Calculated properties

Q: What does r2SCAN meta-GGA give for BiCSc$_4$Si [Cmcm, No. 63]?
A: The worst-axis resistivity scaling figure of merit ρ$_0$ × λ is 27.7 ×10⁻¹⁶ Ω m².

Q: What does r2SCAN+U give for Cr$_2$GeO$_6$Zn [R3, No. 146]?
A: The effective density of states in the valence band at 300 K is 1.1e+21 cm⁻³, the energy separation to the next valence band of the same spin is 0.02 eV and the energy distance to the opposite-spin VBM is 1.05 eV.

Task: estimate the r2SCAN meta-GGA result for KNaBa2(BO3)2 [C2/m].
Answer: E$_f$ -2.7 eV/atom

Task: estimate the r2SCAN meta-GGA result for Al$_3$RuSc$_{10}$ [P6$_3$/mmc, No. 194].
Answer: imaginary part of the interband dielectric function at 0.5 eV 65, imaginary part of the interband dielectric function at 0.75 eV 47, imaginary part of the interband dielectric function at 1 eV 39, imaginary part of the interband dielectric function at 1.25 eV 30, imaginary part of the interband dielectric function at 1.5 eV 27 and imaginary part of the interband dielectric function at 2 eV 21

Q: What does r2SCAN meta-GGA give for NaO$_9$P$_3$Sr [P-1, No. 2]?
A: The elastic constant C$_{44}$ is 22.2 GPa, the elastic constant C$_{55}$ is 30.9 GPa, the elastic constant C$_{66}$ is 25.9 GPa, the elastic constant C$_{14}$ is 5.3 GPa, the elastic constant C$_{15}$ is 0.3 GPa and the elastic constant C$_{16}$ is -22.9 GPa.

Q: What does r2SCAN+rVV10 give for Sc5SnBi4 [I4/m]?
A: The unscreened free-electron (Drude) plasma energy is 3.06 eV, the lowest plasmon energy ħω_pl is 15.15 eV, the α$_s$ (opaque sample) is 53 %, the T$_{lum}$ (film thickness 10 nm) is 28 %, the hyperbolic bandwidth is 0.00 eV and the absorptive part ε$_2$ of the interband dielectric function averaged from 800 to 2500 nm is 21.

Q: What does r2SCAN meta-GGA give for CrMoRh$_4$ [Amm2, No. 38]?
A: The ω$_p$ is 3.71 eV, the v$_F$,rms is 2.90 ×10⁵ m/s, the ρ$_{0λ}$ product is 11.5 ×10⁻¹⁶ Ω m², the ħω_p,min is 2.42 eV, the largest principal plasma frequency is 5.02 eV and the best-axis ρλ is 7.09 ×10⁻¹⁶ Ω m².

Q: What does r2SCAN+U give for K3Co2Cl2F5 [Imm2]?
A: The mean atoms-in-molecules (AIM) charge on K is 0.87 e, the mean atoms-in-molecules (AIM) charge on Co is 1.49 e, the mean atoms-in-molecules (AIM) charge on Cl is -0.76 e and the mean atoms-in-molecules (AIM) charge on F is -0.82 e.

Task: estimate the r2SCAN meta-GGA result for Sc4Cd3Al [P4/mmm].
Answer: scandium 3d density of states at the Fermi energy per eV per scandium atom 1.22, cadmium 4d density of states at the Fermi energy per eV per cadmium atom 0.025 and aluminum 3p density of states at the Fermi energy per eV per aluminum atom 0.19

Task: estimate the r2SCAN meta-GGA result for In$_2$Ir$_2$NiZnZr$_3$ [Amm2, No. 38].
Answer: Fermi-level DOS including spin-orbit effects 0.65 per eV per atom

Task: estimate the r2SCAN meta-GGA result for B$_2$N$_2$NiRhY$_2$ [P-4m2, No. 115].
Answer: shear modulus 105 GPa, modulus of elasticity 267 GPa, Poisson's coefficient ν 0.28, crystallographic density D$_x$ 6.77 g/cc, incompressibility K 198 GPa and universal anisotropy 0.33

Task: estimate the r2SCAN+U result for CrIn$_2$Na$_3$O$_6$ [C2/m, No. 12].
Answer: total magnetic moment per atom 0.0 Bohr magnetons per atom